According to DFT-r2SCAN, a Zn atom (neighbours O at 1.87, 1.95 and 2.00 Å; nearest metal In at 3.02 Å; 2.02 Å from the defect) at an O vacancy (charge +1; the missing O was bonded to 2 In, 1 Ga and 1 Zn; nearest metals Ga at 1.7 Å, Zn at 2.0 Å, In at 2.5 Å, In at 2.9 Å and Ga at 3.2 Å) in InGaZnO4 (amorphous, low density, 5.53 g/cm³) (remark: not checked against measurements; a learned potential made the glass; the isotropic part lacks core polarization; this form is never the stable one in HSE06) has an isotropic HFCC of ⁶⁷Zn of 83.1 MHz, a smallest-magnitude principal value of the ⁶⁷Zn hyperfine tensor of 75.9 MHz, an intermediate-magnitude principal component of the zinc-67 hyperfine interaction of 79.4 MHz and a ⁶⁷Zn hyperfine tensor eigenvalue of greatest magnitude of 94.2 MHz.